Computed values

formula & case & theory & remark & result \\
\hline
gas-phase dissociation Ru(chd)(CO)⁺ → Ru(chd) + CO⁺ & chd: 1,3-cyclohexadiene & ωB97M-V//ωB97X-D3(BJ) & not checked against measurements & fragmentation energy at 0 K 9.74 eV \\
decomposition of adsorbed CCC to adsorbed C2 and adsorbed atomic carbon on Al/Co-terminated CoAl(110) & - & rev-vdW-DF2 & - & transition-state C–C bond length for the bond being broken 1.86 Å; ν$_{imag}$ of the transition state (magnitude, slab frozen) 384 cm-1; net Bader charge of the adsorbate at the transition state -2.68 e; change in forward activation energy on including zero-point energy -0.03 eV \\
gaseous W(NH3) & name: amminetungsten & binary-encounter-Bethe (BEB) theory on Hartree-Fock orbitals with an ωB97M-V threshold & not checked against measurements; Hartree-Fock's electronic state may differ from DFT's & 8 eV total electron ionisation (EI) cross-section 1.03 Å²; 10 eV total electron ionisation (EI) cross-section 2.55 Å²; 12 eV total electron ionisation (EI) cross-section 4.00 Å²; 15 eV total electron ionisation (EI) cross-section 5.63 Å²; 20 eV total electron ionisation (EI) cross-section 7.47 Å²; 30 eV total electron ionisation (EI) cross-section 9.55 Å² \\
RuAl(110) (clean surface) & N atom (bonded to H and 2 Si) of intact adsorbed SiMe3(NHSiMe3), coverage 1.00 per nm² & r2SCAN ΔSCF on r2SCAN+rVV10 geometries & its lab check passed, but had no case like this; at best metastable, as a reacted form is lower & N 1s core-electron binding energy (CEBE) from E$_{F}$ on a scale anchored to one measured line 397.78 eV \\